First-principles data

KIrGe4 (I4/mcm) | DFT-r2SCAN | mean atomic volume: 23.5 Å³ per atom
monoclinic Cu1 Rb3 S4 Zr1 (Cm) | DFT-r2SCAN | density: 3.11 g/cm³ | E<sub>hull</sub> (compound itself excluded from the hull): 93 meV/atom | E<sub>coh</sub>: 3.98 eV per atom